Computed values

With r2SCAN+rVV10, we obtain for ordered Na1.5Li0.5ThSe3 (C2/m, monoclinic) a volume of 26.2 Å³ per atom.

With r2SCAN, we obtain for Au2YSr (P4/mmm, tetragonal) a mean Bader charge (Sr) of 1.34 e, a mean Bader charge (Y) of 1.75 e and a mean Bader charge (Au) of -1.54 e.

With r2SCAN+U, we obtain for Ti6Ba2O13 (C2/m, monoclinic) a nearest neighbours (Ti–O) of 1.79 Å and a nearest neighbours (Ba–O) of 2.73 Å.

With r2SCAN, we obtain for AgKGeF6 (P312, trigonal) a field gradient Vzz (K) of 0.149 ×10²¹ V/m², a field gradient's asymmetry (K) of 0.00, a quadrupole coupling size (K) of 0.218 MHz, a highest NQR line (K) of 0.109 MHz, a field gradient Vzz (Ag) of 6.32 ×10²¹ V/m² and a field gradient's asymmetry (Ag) of 0.00.

Calculations on TiSc4Sb5 (I4/mmm, tetragonal) with r2SCAN yield a states at Fermi level with spin-orbit coupling of 0.39 per eV per atom.

Calculations on C27H34N6RuSi3 (R3, rhombohedral) with r2SCAN+rVV10 shifted to the HSE06 gap yield an onset of direct absorption at 1 per μm of 3.76 eV, a computed onset above band gap of 0.01 eV, an onset of direct absorption at 10 per μm of 3.79 eV, a direct absorption at 589 nm of 0.00 per μm and an efficiency of an ideal solar cell 0.5 μm thick by direct absorption of 0.4 %.

Calculations on HgAg5Cl12 (P-1, triclinic) with r2SCAN+rVV10 yield a computed band gap with spin-orbit coupling of 0.47 eV.

Calculations on Rh2CaSi2 (I4/mmm, tetragonal) with r2SCAN yield a plasma frequency of 4.64 eV, a rms Fermi velocity of 7.01 ×10⁵ m/s, a resistivity times mean free path of 16.4 ×10⁻¹⁶ Ω m², a lowest plasma frequency of 4.18 eV, a highest plasma frequency of 5.45 eV and a resistivity times mean free path along best axis of 13.2 ×10⁻¹⁶ Ω m².